Formula & Space group & System & Theory & Remark & Result & expt. \\
\hline
Mo1 Nb1 S6 W1 & Cm, no. 8 & - & PBEsol & - & calculated Eg 0.0 eV & - \\
ordered GaTe0.5Se0.5 & R3m, no. 160 & - & PBE+D3(BJ) & - & unit-cell parameter a 3.939 Å; unit cell dimension c 24.30 Å & - \\
As2 Hf3 S3 & P-62m, no. 189 & (10-10) facet, 12.3 Å film & r2SCAN & - & WF 4.4 eV & - \\
Ba2 Cu2 La1 O8 Ta1 & P4/mmm, no. 123 & point defect F_{O} (2-fold site), 1 in 16 & PBE & - & ΔE_sub -1.0 eV & - \\
corundum-type In2O3 & R-3c & (0001) surface, 4.9 Å film & PBE & - & E_vac − E_VBM 5.6 eV & In2O3 (Ia-3): ionisation energy = 8.15 eV \\
ordered Ge0.25Si0.75 & P3m1, no. 156 & point defect Al_{Si} (next to 1 Ge and 3 Si), 1 in 27 & MS2 & - & calculated largest gap near EF 0.791 eV; calculated gap between the highest occupied and lowest unoccupied levels 0.000 eV & - \\
Al8P3As5 & Pm & neutral As vacancy (site 2 of 5), 32-atom cell & HSE06 & doubtful: a missing or small moment may come from starting with too little spin, or none & calculated largest gap near EF 0.979 eV; total spin moment ms of the cell 0.000 μ_B; largest single-site spin moment (m_max) 0.000 μ_B & - \\
Cd2SeTe & P-4m2 & Sb substituting for Te, 25% Sb & LDA & - & calculated gap between the highest occupied and lowest unoccupied levels 0.000 eV & - \\
Mg1 O6 Sn5 & Pmm2, no. 25 & - & r2SCAN+rVV10 & - & heat of formation -1.6 eV atom⁻¹ & - \\
S2 Se1 Zn3 & P3m1, no. 156 & point defect As_{S} (site 2 of 2), 1 in 8 & PBE+U & doubtful: the moment doesn't fit the electron count, so bands are partly filled on this k-mesh & total spin moment ms of the cell 0.557 μ_B; largest single-site spin moment (m_max) 0.143 μ_B & - \\
ordered GeS0.5Se0.5 & - & 2D sheet & PBE & - & E_vac − E_VBM 4.7 eV & - \\
Cr1 N3 Ti2 & Immm, no. 71 & point defect Bi_{Ti}, 25% Bi & SCAN & doubtful & D(E) averaged from about 0.4 eV below to about 0.4 eV above EF 0.359 states/eV per atom; spin polarization near the Fermi level -25.62 %; total spin moment ms of the cell 3.636 μ_B; largest single-site spin moment (m_max) 2.611 μ_B & - \\